When Ge$_\text{Ga}$-F$_\text{i}$ in gallium(III) nitride (GaN) (defect charge +1, electron spin 1/2, point symmetry ~C1) is calculated with DD-PBE0 on HSE06 geometries (remark: this charge is never the stable one), the integrated spin density summed over all F sites is 0.07 electrons, the integrated spin density summed over all Ga sites is -0.01 electrons, the integrated spin density summed over all Ge sites is 0.00 electrons and the integrated spin density summed over all N sites is 0.94 electrons.
When F$_\text{O}$-H$_\text{i}$ in zircon-type hafnium orthosilicate (defect charge -1, electron spin 1/2, point symmetry ~C1) is calculated with DD-PBE0 on HSE06 geometries (remark: this charge is never the stable one), the integrated spin density summed over all F sites is 0.03 electrons, the integrated spin density summed over all H sites is 0.08 electrons, the integrated spin density summed over all Hf sites is 0.65 electrons, the integrated spin density summed over all O sites is 0.20 electrons and the integrated spin density summed over all Si sites is 0.04 electrons.
When F$_\text{O}$-Mg$_\text{Ti}$ in anatase titania [I4$_{1}$/amd] (defect charge 0, electron spin 1/2, point symmetry close to C_2v) is calculated with PBEsol on HSE06 geometries (remark: this charge is never the stable one), the integrated spin density summed over all F sites is 0.00 electrons, the integrated spin density summed over all Mg sites is 0.00 electrons, the integrated spin density summed over all O sites is 1.06 electrons and the integrated spin density summed over all Ti sites is -0.06 electrons.
We ran DD-PBE0 on HSE06 geometries on F$_\text{O}$-F$_\text{O}$ in zirconium orthosilicate (ZrSiO$_{4}$) [I4$_{1}$/amd] (defect charge +1, electron spin 1/2, point symmetry ~C2) (remark: this charge is never the stable one) and found that its integrated spin density summed over all F sites is 0.08 electrons, its integrated spin density summed over all O sites is 0.15 electrons, its integrated spin density summed over all Si sites is 0.01 electrons and its integrated spin density summed over all Zr sites is 0.76 electrons.